DFT results

B3 CaTe, temperature: 300 | Boltzmann equation in PET-MAD, on a structure that the potential relaxed and DFT didn't | mean lattice thermal conductivity at 300 K by the Boltzmann equation in a learned potential 4.42 W/(m K) | lattice thermal conductivity in its best direction at 300 K by the Boltzmann equation in a learned potential 4.42 W/(m K) | lattice thermal conductivity in its worst direction at 300 K by the Boltzmann equation in a learned potential 4.42 W/(m K) | ratio of the best direction's lattice thermal conductivity to the worst's at 300 K by the Boltzmann equation in a learned potential 1.00 | mean lattice thermal conductivity with one isotope of each element at 300 K by the Boltzmann equation in a learned potential 4.51 W/(m K) | mean width of the phonons, as a share of their frequency, at 300 K by the Boltzmann equation in a learned potential 1.34 %